First-principles data

Within HSE06 on r²SCAN geometries, an O atom (of a hydroxyl; neighbours Zn at 2.08 Å (which has 4 O), In at 2.22 Å (6 O), In at 2.25 Å (6 O); H at 0.971 Å; 0.97 Å from the defect) at interstitial H (charge +1; as a hydroxyl; nearest metals In at 2.7 Å, Zn at 2.8 Å, In at 2.8 Å, In at 3.1 Å and In at 3.1 Å) in InGaZnO<sub>4</sub> (amorphous, quench rate = 270 K/ps) (remark: such values missed their lab check; a learned potential made the glass; includes a lasting rearrangement of the glass) is found to have a C_Q (e²qQ/h) of ¹⁷O of -6.48 MHz and an EFG asymmetry parameter η of 0.08.
An O atom (bonded to 1 In, 1 Ga and 2 Zn at 1.88 to 2.23 Å) in a-In–Ga–Zn–O with cation ratio In:Ga:Zn = 2:1:1 (defect-free quenched configuration #5) was studied in DFT (r2SCAN) (remark: such values missed their lab check; a learned potential made the glass; the sign means little, as η is near 1), where its C_Q (e²qQ/h) of ¹⁷O equals 1.24 MHz and its EFG asymmetry parameter η equals 0.92.
An O atom (bonded to 2 In and 1 Ga at 1.87 to 2.22 Å) in a-In–Ga–Zn–O with cation ratio In:Ga:Zn = 1:3:2 (defect-free quenched configuration #4) was studied in HSE06 on r²SCAN geometries (remark: such values missed their lab check; a learned potential made the glass), where its C_Q (e²qQ/h) of ¹⁷O equals 5.93 MHz.
An O atom (bonded to 2 In and 1 Zn at 1.96 to 2.05 Å) in a-In–Ga–Zn–O with cation ratio In:Ga:Zn = 2:1:2 (defect-free quenched configuration #1) was studied in DFT (r2SCAN) (remark: such values missed their lab check; a learned potential made the glass), where its C_Q (e²qQ/h) of ¹⁷O equals -4.04 MHz and its EFG asymmetry parameter η equals 0.87.
Within DFT (r2SCAN), an O atom (bonded to 2 Ga and 1 Zn; 2.01 Å from the defect) at an O vacancy (charge +2; the missing O was bonded to 1 Ga and 3 Zn; nearest metals Ga at 2.1 Å, Zn at 2.2 Å, Zn at 2.2 Å, Zn at 2.2 Å and Ga at 3.0 Å) in amorphous Ga-Zn mixed oxide with a molar Ga-to-Zn ratio of 1:1 (remark: such values missed their lab check; a learned potential made the glass; includes a lasting rearrangement of the glass) is found to have a C_Q (e²qQ/h) of ¹⁷O of 5.25 MHz and an EFG asymmetry parameter η of 0.66.